First-principles data

According to DFT (r2SCAN), an O vacancy near the interface of HfO2 on Si(001) (0.3 Å into the amorphous HfO2 from interface 1, the upper (001) face of Si against HfO2) (remark: one site in one model; one charge is only metastable; a lower structure may be missing; the same calculation in HSE06 missed its lab check) has a trap energy E_T − E_V for the +2/+1 transition, referenced to the Si valence band of -0.17 eV.
At the HISS level, a vacant O site near the interface of the HfO₂/SiO₂ stack on the (110) face of Si (0.6 Å into the amorphous SiO2 from interface 2, the first interface of SiO2 with HfO2, at a site bonded to 2 Hf + 1 Si) (remark: one site in one model; a metastable level in HSE06; not converged with the cell's size; the same calculation in HSE06 missed its lab check) shows a trap energy E_T − E_V for the +1/0 transition, referenced to the Si valence band of 0.84 eV.
According to hybrid DFT (HSE06), a Si dangling bond (backed by three Si, a centre of the Pb family) near the interface of SiO2 on Si(001) under 1.5% biaxial compression (at a depth of 0.9 Å in the Si from interface 1) (remark: one site in one model; this method failed its lab check) has a trap energy E_T − E_V for the 0/-1 transition, referenced to the Si valence band of 0.72 eV, a trap depth below the Si conduction band, 0/-1 transition of 0.23 eV, a trap energy E_T − E_V for the 0/-1 transition, with respect to the a-SiO₂ valence band of 4.26 eV and a separation between the amorphous SiO₂ conduction-band edge and the 0/-1 trap level, E_C − E_t of 3.21 eV.
According to HISS, nitrogen vacancy near the interface of silicon (001) with Si₃N₄ (2.4 Å deep in the a-Si₃N₄ layer measured from interface 1, bonded to 3 Si) (remark: one site in one model; includes a wider rearrangement of the stack; not converged with the cell's size; the same calculation in HSE06 missed its lab check) has a trap energy E_T − E_V for the +1/-1 transition, referenced to the Si valence band of 1.13 eV.
At the DFT (r2SCAN) level, a regular Si-Si bond with added H near the interface of Si4O5N2 on Si(001) (1.0 Å into the Si from interface 1) (remark: one site in one model; one charge is only metastable; the defect moves or rebonds away from this site; the same calculation in HSE06 missed its lab check) shows a trap energy E_T − E_V for the 0/-1 transition, referenced to the Si valence band of 1.00 eV.
According to hybrid DFT (HSE06), a Si dangling bond (backed by two Si and one O) with P in place of the Si near the interface of Al2O3 on Si(001) (at a depth of 0.6 Å in Si, measured from interface 1 between its upper (001) face and Al₂O₃) (remark: one site in one model; the defect moves or rebonds away from this site; this method missed its lab check) has a trap energy E_T − E_V for the -1/-2 transition, referenced to the Si valence band of 0.70 eV.
According to TASK, nitrogen vacancy near the interface of silicon (001) with Si₂N₂O (0.7 Å deep in the a-Si₂N₂O layer measured from interface 2, bonded to 3 Si) (remark: one site in one model; the defect moves or rebonds away from this site; the same calculation in HSE06 missed its lab check) has a trap energy E_T − E_V for the +1/-1 transition, referenced to the Si valence band of 0.97 eV.